At the r²SCAN+rVV10 level, 2H-NbSe2 in P63/mmc (remark: the magnetic order is undecided) shows a largest atomic moment of 0.52 μB, a magnetisation of 0.15 T, a size of the spin polarisation at Fermi level of 62 % and a lead of parallel spins over the best other order of 3 meV per magnetic atom.
At the DFT-r2SCAN level, tetragonal Tb₂FeNiC₂ in P4₂/mcm (remark: 4f moments left out) shows a largest atomic moment of 1.82 μB, a magnetisation of 0.00 T and a lead of parallel spins over the best other order of -89.5 meV per magnetic atom.
According to r²SCAN+U, NaCu2ScF8 in I422 has a largest atomic moment of 0.80 μB, a magnetisation of 0.00 T and a lead of parallel spins over the best other order of -1 meV per magnetic atom.
According to DFT-r2SCAN, Cu2TiO4 in P21/c has a largest atomic moment of 0.57 μB, a magnetisation of 0.00 T and a lead of parallel spins over the best other order of -71.1 meV per magnetic atom.
At the DFT-r2SCAN level, orthorhombic Sr₂RhO₅ in Pnma shows a largest atomic moment of 1.15 μB, a magnetisation of 0.00 T and a lead of parallel spins over the best other order of -15 meV per magnetic atom.
According to DFT-r2SCAN, CrRu3Ga2 in P-3m1 has a largest atomic moment of 2.52 μB, a magnetisation of 0.24 T, a size of the spin polarisation at Fermi level of 32 % and a lead of parallel spins over the best other order of 7 meV per magnetic atom.
According to DFT-r2SCAN, TaMn2Fe6 in R-3 has a largest atomic moment of 3.41 μB, a magnetisation of 2.10 T, a size of the spin polarisation at Fermi level of 30 % and a lead of parallel spins over the best other order of 85 meV per magnetic atom.
At the DFT-r2SCAN level, RuSi2O6 in P42/mnm shows a largest atomic moment of 1.08 μB, a magnetisation of 0.00 T and a lead of parallel spins over the best other order of -20 meV per magnetic atom.
According to DFT-r2SCAN, tetragonal HfFe₄Al₈ in I4/mmm has a largest atomic moment of 1.85 μB, a magnetisation of 0.40 T, a size of the spin polarisation at Fermi level of 12 % and a lead of parallel spins over the best other order of 8 meV per magnetic atom.
According to r²SCAN+rVV10, monoclinic FeTiAsSe₂ in P2₁/m has a largest atomic moment of 2.71 μB, a magnetisation of 0.00 T, a size of the spin polarisation at Fermi level of 0.00 % and a lead of parallel spins over the best other order of -166 meV per magnetic atom.
According to DFT-r2SCAN, tetragonal Mn₂IrAl in I4̄m2 has a largest atomic moment of 3.59 μB, a magnetisation of 0.01 T, a size of the spin polarisation at Fermi level of 62 % and a lead of parallel spins over the best other order of -125 meV per magnetic atom.
According to r²SCAN+rVV10, monoclinic CsV₃Se₃ in P2₁/m (remark: the magnetic order is undecided) has a largest atomic moment of 1.50 μB, a magnetisation of 0.00 T and a size of the spin polarisation at Fermi level of 0.00 %.